compound & space group & theory & remark & ΔH_mix relative to SnGe₄O₉ (C2) and SnSi₄O₉ (C2) [meV/atom] \\
\hline
SnSiGe₃O₉ & C2, #5 & MACE-MPA-0 (machine-learned potential) & doubtful: the cell and its end members may not have kept one structure & 28.19 \\